First-principles data

formula, space group, functional, remark, result
Cu4InGaAl2S8, Amm2, DFT (r2SCAN), -, theoretical energy band gap 1.08 eV
CoRh, P4/nmm, PBEsol+SOC, -, magnetic moment per atom 0.85 μB per atom
Co2RhAl4, R-3m, PET-OMat-S (machine-learned potential), without LO-TO splitting, highest Γ-point phonon frequency 364 cm-1
Zr2CuAs2, P6_3/mmc, MS-PBEl, -, heat of formation -0.86 eV per atom